- MgTi3Ru4 (space group R-3m), biaxial ε∥ = -1%, (0001) plane: r2SCAN meta-GGA a 4.306 Å, lattice constant c 21.35 Å, crystal density 8.318 g/cm^3, mean distance to the closest neighbouring atom 2.610 Å, shortest center-to-vertex distance in the Ru coordination polyhedron 2.590 Å, longest Ru–neighbour distance in the first coordination sphere 3.038 Å
- RuCoAg2Al6 (space group P3m1), biaxial ε∥ = -1.2%, (10-10) plane: r2SCAN+rVV10+SOC cell volume per atom 15.5 Å3/atom
- LiCrS2 (space group C2/m), at 6 gigapascals: DFT (PBEsol) net spin moment 0.00 μB per atom
- Ti4Co3IrBi4 (space group P-43m): LDA+U hole conductivity effective mass (directional harmonic mean) 0.627 m₀, optical transition energy (median) 2.572 eV
- ordered Cs0.5Rb0.5Te0.5Se0.5 (space group P3m1): HSE06 hybrid DFT cell volume per atom 47.1 Å3/atom
- WMo2Pt (space group Amm2): PET-MAD-S 1.6 (machine-learned potential) formation energy per atom -0.02 eV/atom
- RbCuInF6 (space group P-31m): r2SCAN meta-GGA crystal density 3.982 g/cm^3, mean distance to the closest neighbouring atom 2.130 Å, a 5.625 Å, lattice constant c 11.50 Å
- Co5SnAs2 (space group Immm): HSE06 hybrid DFT net spin moment 1.02 μB per atom
- Pb3Ge3S2Se4 (space group P-3m1): HLE16 calculated direct band gap 0.887 eV
- MgK2SiTeSe3 (space group Cm): r2SCAN meta-GGA cell volume per atom 28.6 Å3/atom
- WTi2Si2C5 (space group R3m), at 10 GPa: r2SCAN meta-GGA cell volume per atom 11.4 Å3/atom
- hexagonal β-CuCNS, -4.5% axial strain along [11-20] at fixed cross-section: mBEEF (remark: doubtful) electron effective mass 0.84 m₀
- CdPb4Se5 (space group I4/mmm), biaxial ε∥ = +1%, (110) plane: HSE06 hybrid DFT cell volume per atom 28.9 Å3/atom
- In2ScPd3 (space group P4/mmm): DFT (PBEsol) calculated Eg 0.00 eV
- RuAg2O5 (space group I4mm): r2SCAN+D3(BJ) cell volume per atom 14.6 Å3/atom
- W2Ni2AgAu (space group Imma): DFT (PBEsol) cell volume per atom 14.3 Å3/atom
- Al3SiCP2N (space group Cm): r2SCAN meta-GGA calculated Eg 0.26 eV
- NiCu6 (space group C2/m), ε_[010] = -1.5%, uniaxial: r2SCAN meta-GGA longest Ni–neighbour distance in the first coordination sphere 2.521 Å, ⟨ε⊥⟩ 0.514 %
- ordered SrSe0.8Te0.2 (space group I4/m): r2SCAN meta-GGA formation energy per atom -2.29 eV/atom
- LiLa2O3H (space group Immm), [100]–[010] shear strain: +4.5%: PET-OMat-S (machine-learned potential) E_strained − E_unstrained 4.061 meV per atom, tangential stress 2.353 GPa
- VAu2 (space group Cmcm), +2.4% biaxial strain in the (010) plane: HSE06 hybrid DFT D(E) averaged from about 0.4 eV below to about 0.4 eV above EF 0.337 states/eV per atom
- Mg4Co8Al3Si (space group Pm-3m): DFT (PBEsol) calculated Eg 0.00 eV
- Tl2GeSe3 (space group P-1), biaxial ε∥ = +1.5%, (001) plane: PET-MAD-S 1.6 (machine-learned potential) E_strained − E_unstrained 1.292 meV per atom, mean biaxial stress (tension positive) 0.423 GPa
- Cs3Hg3P2 (space group R-3m): r2SCAN meta-GGA cell volume per atom 33.3 Å3/atom
- Sr4Ca2SnGeTe8 (space group C2/m): N12-SX calculated direct band gap 2.259 eV
- Na3SbO4 (space group I-43m): DFT (PBEsol) lowest Γ-point phonon frequency excluding acoustic modes (imaginary reported as negative) -57.21 1/cm, average electronic part of the relative permittivity 3.303, long-wavelength index of refraction (isotropic average) 1.817, birefringence (ne − no) 0.000
- Au4Ni2Li3 (space group C2/m): PET-OMat-S (machine-learned potential) (remark: without LO-TO splitting) maximum zone-center phonon frequency (no LO-TO splitting) 409 1/cm
- Cs2AgBiBr6 double perovskite, biaxial ε∥ = +3%, (111) plane: TPSS E_strained − E_unstrained 5.225 meV per atom, mean biaxial stress (tension positive) 0.743 GPa
- CsRbMnCl4Br2 (space group I-4m2): HSE06 hybrid DFT net spin moment 0.33 μB per atom
- Lu9ZnGa2 (space group Cmmm): DFT (PBEsol) (remark: without LO-TO splitting) maximum zone-center phonon frequency (no LO-TO splitting) 153 1/cm
- PtFeCo6 (space group Cmmm): DFT (PBEsol) formation energy per atom 0.01 eV/atom
- CaNi5AlGa (space group Cmcm): r2SCAN meta-GGA cell volume per atom 13.0 Å3/atom